Simulation summary

α-aluminium oxide [R-3c, No. 167], point defect H_O, growth conditions most conducive to defect formation
functional: r2SCAN with HSE06 band edges
remark: further charges may be stable
defect formation energy at mid-gap: 0.80 eV

tetragonal yttrium oxyfluoride, point defect V_Y, growth conditions most conducive to defect formation
functional: r2SCAN with HSE06 band edges
defect formation energy at mid-gap: 1.06 eV